Within r2SCAN on r2SCAN+rVV10 geometries, the reaction Si-CH3 + CH3OH → Si-OCH3 + CH4 of one molecule with one Si-CH3 bond in Si36N22C28H54 model of a-SiCN:H at 39 at% H (for one 1.86 Å Si–C linkage singled out for a low-lying reaction product, its attacked Si joined to 1 H, 2 N and 1 C and its outgoing C to 3 H and 1 Si at 105°, 107° and 120° to the linkage) (remark: not checked against measurements; the glass is a bond-switching model) is found to have an E(pre-reaction complex) − E(empty glass) − E(free molecule) of -0.03 eV.
Within rev-vdW-DF2 on r2SCAN+rVV10 geometries, the reaction P-O + HF → P-F + H-O of one molecule with one P-O bond in BPSG dielectric containing three boron and two phosphorus atoms per 14 silicon atoms (represented by Si28B6P4O75) (at one 1.57 Å bond picked for a low transition state and for a low product, with the attacked P bonded to 4 O, and the leaving O to 1 P and 1 Si at an angle of 151° to the bond) (remark: not checked against measurements; the glass is a bond-switching model) is found to have an E(pre-reaction complex) − E(empty glass) − E(free molecule) of -0.59 eV.
Within r2SCAN on r2SCAN+rVV10 geometries, the reaction Si-C + H2 → Si-H + H-C of one molecule with one Si-C bond in a-SiC:H (42 at.% H, Si40C44H60) (at a representative 1.88 Å Si–C bond, with the attacked Si coordinated by 4 C, and the leaving C by 2 H and 2 Si at 107°, 108° and 111° to that bond) (remark: not checked against measurements; the glass is a bond-switching model) is found to have an E(pre-reaction complex) − E(empty glass) − E(free molecule) of -0.01 eV.
Within rev-vdW-DF2 on r2SCAN+rVV10 geometries, the reaction Si-O + H2O → Si-OH + H-O of one molecule with one Si-O bond in low-density amorphous SiO2 (one bond chosen as representative, 1.63 Å long, coordination 4 O at the attacked Si and 2 Si at the leaving O, angle at that O 127°) (remark: not checked against measurements; the glass is a bond-switching model) is found to have an E(pre-reaction complex) − E(empty glass) − E(free molecule) of -0.43 eV.
Within rev-vdW-DF2 on r2SCAN+rVV10 geometries, the reaction Si-CH3 + NH3 → Si-NH2 + CH4 of one molecule with one Si-CH3 bond in organosilicate glass (SiCOH) with two methyl groups to three Si (modelled as Si27C18O45H54) (at one 1.83 Å bond picked for a low transition state, with the attacked Si bonded to 3 O and 1 C, and the leaving C to 3 H and 1 Si at angles of 110°, 110° and 113° to the bond) (remark: not checked against measurements; the glass is a bond-switching model) is found to have an E(pre-reaction complex) − E(empty glass) − E(free molecule) of 0.41 eV.
The reaction Si-CH3 + NH3 → Si-NH2 + CH4 of one molecule with one Si-CH3 bond in organosilicate glass (SiCOH) with CH3/Si = 1/3 (Si30C10O55H30 model) (representative scissile bond of 1.83 Å, attacked Si center bearing 3 O and 1 C, departing C bearing 3 H and 1 Si, angled 109°, 111° and 112° from that bond) was studied in PBE0-D3(BJ) on r2SCAN+rVV10 geometries (remark: not checked against measurements; the glass is a bond-switching model), where its E(pre-reaction complex) − E(empty glass) − E(free molecule) equals -0.39 eV.
The reaction Si-O + HF → Si-F + H-O of one molecule with one Si-O bond in glassy Hf2Si2O5N2 (cleaving one typical 1.68 Å bond, attacked Si center with 2 O and 2 N ligands, leaving O linked to 1 Si and 2 Hf, angles to the bond at the leaving atom 92° and 127°) was studied in PBE0-D3(BJ) on r2SCAN+rVV10 geometries (remark: not checked against measurements; a learned potential made the glass; the search is unsure in glasses with a metal), where its E(pre-reaction complex) − E(empty glass) − E(free molecule) equals -0.32 eV.
The reaction Si-Si + HF → Si-F + H-Si of one molecule with one Si-Si bond in amorphous SiOₓ with x = 1.5 (modelled as Si44O66) (at one 2.37 Å bond picked for a low product, with the attacked Si bonded to 3 O and 1 Si, and the leaving Si to 2 O and 2 Si at angles of 99°, 109° and 117° to the bond) was studied in rev-vdW-DF2 on r2SCAN+rVV10 geometries (remark: not checked against measurements; the glass is a bond-switching model), where its E(pre-reaction complex) − E(empty glass) − E(free molecule) equals -0.19 eV.
Within PBE0-D3(BJ) on r2SCAN+rVV10 geometries, the reaction Si-O + HF → Si-F + H-O of one molecule with one Si-O bond in amorphous SiOCN with 11% H (modelled as Si40O40N18C10H14) (at one 1.63 Å bond picked as typical, with the attacked Si bonded to 2 O, 1 N and 1 C, and the leaving O to 2 Si at an angle of 126° to the bond) (remark: not checked against measurements; the glass is a bond-switching model) is found to have an E(pre-reaction complex) − E(empty glass) − E(free molecule) of -0.70 eV.
Within rev-vdW-DF2 on r2SCAN+rVV10 geometries, the reaction B-C + HF → B-F + H-C of one molecule with one B-C bond in SiBCN (amorphous, 8 at% H, model formula Si28B24N54C8H10) (at one 1.61 Å bond taken as typical, where the attacked boron bonds to 2 N and 1 C and the departing carbon to 1 B and 3 Si, making angles of 102°, 110° and 132° with the bond) (remark: not checked against measurements; the glass is a bond-switching model; this glass's gap and easiest reactions may be those of defects) is found to have an E(pre-reaction complex) − E(empty glass) − E(free molecule) of -0.67 eV.
The reaction Si-H + CH3OH → Si-OCH3 + H2 of one molecule with one Si-H bond in hydrogenated silicon nitride glass (SiN:H, H atomic fraction 20%) represented by Si44N62H26 (attack at a single representative 1.47 Å bond, on a four-coordinate Si with H at 1.47 Å and N at 1.69, 1.70 and 1.71 Å, departing H bound to 1 Si) was studied in r2SCAN on r2SCAN+rVV10 geometries (remark: not checked against measurements; the glass is a bond-switching model), where its E(pre-reaction complex) − E(empty glass) − E(free molecule) equals -0.54 eV.